Calculated properties

Calculations on the magnesium-phosphorus pair (Mg_In–P_In) in cubic indium(III) phosphide (space group F-43m, no. 216) (q = 0, point group C1) with PBEsol at r2SCAN's lattice (remark: further local modes may be missing) yield an average distance between the defect P atom and 3 neighboring P atoms (64-site supercell, single k-point) of 2.322 Å and an average distance between the defect Mg and its 3 neighbouring P atoms in a supercell of 64 lattice sites sampled at a single k-point of 2.527 Å.